Calculated properties

Ga2Co3Mn (space group P-3m1, no. 164), V_Co⁰ defect (next to 5 Ga and 3 Mn), 36-atom cell, from the pure elements by SOGGA (remark: doubtful: it includes the strain energy of another functional's geometry) -> E_f 1.3 eV
Sn12GeSiO16 (space group P3m1), neutral O vacancy (site 6 of 8), 30-atom cell, from the pure elements by DFT-LDA (remark: doubtful: it includes the strain energy of another functional's geometry) -> E_f 4.1 eV
MoW4TaN6 (space group P3m1, no. 156), V_W⁰ defect (site 4 of 4), 48-atom cell, from the pure elements by r²SCAN+D3(BJ) -> E_f 0.9 eV
Al4PAsSb2 (space group R3m, no. 160), Al_Sb⁰ defect (site 2 of 2), 32-atom cell, from the pure elements by WC (remark: doubtful: it includes the strain energy of another functional's geometry) -> E_f 1.9 eV